DFT results

Calculations on the (11-20) NiAs-type TiSe surface (space group #194) (slab thickness = 10.1 Å) with WC yield a density of states N(E) averaged over approximately EF ± 0.2 eV of 0.839 states/eV per atom.
With HSE, we obtain for the (1 1 0) Ca2PdIn surface (space group #123) (slab thickness = 7.4 Å) (remark: doubtful: it includes the strain energy of another functional's geometry) an E_surf of 0.74 J/m2.